First-principles data

Calculations on a (110) slab of SrCu3Ge2 in C2/m, #12 (thickness t = 11.6 Å) with HSE06 yield a mean density of states in a window of roughly ±0.2 eV centred on E_F of 0.349 states/eV per atom.
With WC, we obtain for a (110) slab of ScVFe2 in P4/mmm, #123 (thickness t = 8.2 Å) a mean density of states in a window of roughly ±0.2 eV centred on E_F of 0.953 states/eV per atom.